First-principles data

Formula, Symmetry, Case, Functional, Result, measured
ZrN, P63/mmc, (21-30) surface, r²SCAN, workfunction 3.6 eV, ZrN (Fm-3m): work function = 3.9 eV
Cu5AlO3S, P-1, -, r2SCAN+rVV10, E_form -1.1 eV/atom, -
BaMoO3F2, P-1, "gap: HSE06, wavelength: 204, thickness: 500", "r2SCAN with independent particles and HSE06's gap, at long wavelengths", static refractive index in the independent-particle approximation 1.81; long-wavelength birefringence in the independent-particle approximation 0.211, -
Co4Pd6Pt4Be, I4/mmm, -, r²SCAN, mean atomic volume 14 A^3/atom, -
Cs3(AsF6)F, P4/mbm, -, r2SCAN+rVV10, maximum magnetic moment on an individual atom 0.20 μB; saturation magnetization 0.00 T; energy of the lowest non-ferromagnetic order relative to the ferromagnetic state -1 meV per magnetic atom, -
Cu2TiO4, P-1, -, r2SCAN+U+rVV10, maximum magnetic moment on an individual atom 0.69 μB; saturation magnetization 0.00 T; energy of the lowest non-ferromagnetic order relative to the ferromagnetic state -18 meV per magnetic atom, -
NiMnTi2N4, P3m1, -, r²SCAN, E_form -1.0 eV/atom, -
CaCoCrWSe6, P1, -, r²SCAN, crystallographic density Dx 5.90 g/cc; energy above the convex hull of competing phases 115 meV/atom; cohesive energy of the solid 4.18 eV/atom, -
ZnGaSe2, Pm, -, r2SCAN+rVV10, E_form -0.7 eV/atom, -
ZrNb5C5, C2/m, -, r²SCAN, modulus of rigidity (G) 166 GPa; Young's modulus E 409 GPa, -
Ti2SeS2, Fddd, -, r2SCAN+rVV10, crystallographic density Dx 4.33 g/cc; energy above the convex hull of competing phases 36 meV/atom; cohesive energy of the solid 5.28 eV/atom; total density of states (TDOS) at EF 0.48 per eV per atom, -
NiAs-type VTe, P63/mmc, -, derived from the RPA on the spins' coupling (on r2SCAN+U's orbitals), RPA stabilization energy of the lowest antiferro- or ferrimagnetic order over FM 194 meV per magnetic atom, -
RuSb, Pnma, (101) surface, r²SCAN, workfunction 4.7 eV, -
MgInO2, Pmmn, -, r²SCAN, crystallographic density Dx 4.91 g/cc; energy above the convex hull of competing phases 43 meV/atom; cohesive energy of the solid 4.66 eV/atom, -
ScTiVN3, Imm2, -, r²SCAN, net magnetization 0.0 Bohr magnetons per atom, -
Bi2HgB8N8, R-3m, -, vdW-DF3-opt2, crystallographic density Dx 5.21 g/cc; energy above the convex hull of competing phases 97 meV/atom; total density of states (TDOS) at EF 0.15 per eV per atom, -